CaNi3 (R-3m); r2SCAN; shear modulus: 54 GPa; Young's modulus: 140 GPa
orthorhombic CoLa2O4; r2SCAN; shear modulus: 61 GPa; Young's modulus: 160 GPa
Sr2Te3 (#2); r2SCAN+rVV10; shear modulus: 13 GPa; Young's modulus: 34 GPa
Ti2Fe4O9 (#1); r2SCAN+U; shear modulus: 72 GPa; Young's modulus: 191 GPa
ordered Cd0.5Zn0.5Te (#122); r2SCAN+rVV10; shear modulus: 19 GPa; Young's modulus: 49 GPa
OsSbS (#14); r2SCAN+rVV10; shear modulus: 110 GPa; Young's modulus: 271 GPa
Rb2GeS3 (#12); r2SCAN+rVV10; shear modulus: 7 GPa; Young's modulus: 19 GPa
V2SrH6 (#191); r2SCAN; shear modulus: 37 GPa; Young's modulus: 90 GPa